DFT results

Task: estimate the r²SCAN result for SrCaVTaO6 (Pmmm).
Answer: magnetic moment per atom 0.20 μB per atom

Task: estimate the LDA result for a (110)-cut slab of V2CB (~8 Å thick ({100} of the parent cubic lattice), outermost V replaced by Cr).
Answer: magnetic moment per atom 0.00 μB per atom

Q: What does LDA give for CsRbNi2Cl6 (P-6m2)?
A: The magnetic moment per atom is 0.40 μB per atom.

Task: estimate the PBE+D3(BJ) result for a free-standing 2D crystal of VHfTaSe6 (R3) (number of layers: 2).
Answer: magnetic moment per atom 0.20 μB per atom

Task: estimate the optB88-vdW result for a Ti3CrN4(010) slab (C2/m) (7.4 Å thick).
Answer: magnetic moment per atom 0.20 μB per atom

Q: What does PBEsol give for a RhCo(001) slab (C2/m) (7.9 Å thick)?
A: The magnetic moment per atom is 1.23 μB per atom.

Task: estimate the PBE result for the (110) surface of VFeCoSi (F-43m) (6.0 Å film).
Answer: magnetic moment per atom 0.17 μB per atom

Task: estimate the r2SCAN+rVV10 result for a free-standing 2D crystal of GeCr2SiTe6 (R3) (number of layers: 2).
Answer: magnetic moment per atom 0.60 μB per atom